Computed values

tetragonal CuInSe₂(110)/cubic AlAs(110) interface
functional: HSE06
hole barrier from CuInSe₂ into AlAs: 0.18 eV